Crystal  Symmetry  Case  Functional  Result
Li3Bi  I4/m  -  PBE  magnetic moment per atom 0.00 Bohr magnetons per atom
BaO6ReSrTi  No. 129  -  r²SCAN  volume per atom 12.6 Å^3/atom
LiZrRhPb  F-43m  temperature: 300, doping: 20  r2SCAN with spin-orbit coupling  electron conductivity effective mass m*_c (n = 10²⁰ cm⁻³, T = 300 K) 2.42 m0; power factor S²σ at optimal electron doping at 300 K for a relaxation time of 10 fs 23.5 μW/(cm K²); (S²σ)_max for electron doping along the highest-PF axis (CRTA, τ = 10 fs, T = 300 K) 23.5 μW/(cm K²); conductivity effective mass at a hole concentration of 10²⁰ cm⁻³ and 300 K 0.98 m0; maximum p-type power factor at 300 K (τ = 10 fs) 60.0 μW/(cm K²); maximum p-type power factor along the best axis at 300 K (τ = 10 fs) 60.0 μW/(cm K²)
BaFe2SbO6  P21/m  -  r²SCAN  highest magnetic moment on any atom 3.70 μ_B; magnetic polarization J 0.00 T; E(lowest non-FM order) − E(FM) -6 meV per magnetic atom